First-principles data

Task: estimate the r2SCAN meta-GGA result for ordered CoPt4Zn0.5Cd0.5 (I4/mmm) (at 10 GPa).
Answer: volume per atom 14.1 Å^3/atom

Task: estimate the WC result for ordered ZrNbAl0.5Ga0.5 (Cmcm).
Answer: D(E) averaged from about 0.4 eV below to about 0.4 eV above EF 0.816 states/eV per atom

Task: estimate the BEEF-vdW result for GaCuMg2Se4 (I-42m).
Answer: ΔEf -0.86 eV per atom

Q: What does DFT-LDA give for ordered Sr0.5Ca0.5ZnCl4 (I-4)?
A: The theoretical bandgap is 3.99 eV.

Q: What does HISS give for Mn3Be3Se4Te2 (P3m1) (remark: not the ground state)?
A: The magnetic moment per atom is 1.25 Bohr magnetons per atom.

Q: What does HSE06+D3(BJ) give for Sn2ZrS2Se4 (P3m1) (-2.4% uniaxial strain along [0001])?
A: The theoretical bandgap is 0.96 eV.

Task: estimate the r2SCAN meta-GGA result for Ga7Sb5As2 (R3m) (at 4 GPa).
Answer: volume per atom 25.5 Å^3/atom

Q: What does MACE-MPA-0 (machine-learned potential) give for Li2TlAsS4 (I-42m)?
A: The Hill shear modulus is 10.20 GPa, the polycrystalline Young's modulus (Hill) is 26.86 GPa, the C11 is 45.61 GPa, the C12 is 23.67 GPa, the C13 is 17.36 GPa and the C33 is 25.49 GPa.

Q: What does DFT-LDA give for ordered Al0.5Ga0.5Sb0.25As0.75 (Pmm2)?
A: The minimum optical phonon frequency ω_min at the Γ point (imaginary modes negative) is 52.03 1/cm.

Task: estimate the r2SCAN meta-GGA result for CdCu2GeSSe3 (Cm) (at 1 GPa).
Answer: volume per atom 21.9 Å^3/atom

Task: estimate the DD-RSH-CAM result for sphalerite-type cadmium selenide.
Answer: theoretical bandgap 1.56 eV
Experimentally, it has a band gap of 1.7 eV (sphalerite, 300 K, direct).

Task: estimate the optB86b-vdW result for ScLu3S3O4 (Amm2) (remark: doubtful: it includes the strain energy of another functional's geometry).
Answer: ΔE_mix vs. Amm2 Lu4S3O4 and Amm2 Sc4S3O4 -4.652 meV/atom

Task: estimate the LAK result for Si7C (P-4m2) (-2.4% biaxial strain in the (110) plane).
Answer: strain energy per atom 15.08 meV/atom and average in-plane stress (tensile positive) -5.827 GPa

Q: What does HISS give for BaTa2O6 (P-31m) (-3% biaxial strain in the (11-20) plane)?
A: The theoretical Eg (direct) is 6.973 eV.
When unstrained BaTa2O6 (tetragonal, P4/mbm) is measured, the band gap is 3.8 eV.

Q: What does r2SCAN meta-GGA give for Pd2AgAu (P2/m)?
A: The D(E) averaged from about 0.4 eV below to about 0.4 eV above EF is 0.585 states/eV per atom, the ω_max(Γ) of the simulation cell is 197.9 1/cm and the ΔE_mix vs. R-3m PdAg and R-3m PdAu is -19.37 meV/atom.

Task: estimate the DFT (PBEsol) result for SiSSe (Cc) (remark: without LO-TO splitting).
Answer: top zone-centre optical mode 511 1/cm